Formula; System; Functional; Remark; A_iso(²⁰⁹Bi) [MHz]; Anisotropic ²⁰⁹Bi hyperfine constant b (A∥ = a + 2b) [MHz]
beta-Si3N4; Bi substitutional on Si, charge -2, spin 1/2, about Cs symmetry, nucleus: Bi with 4 N at 2.17 to 2.55 Å, part of the defect and with the most spin; PBEsol on HSE06 geometries; the isotropic part lacks core polarization; -1152; 619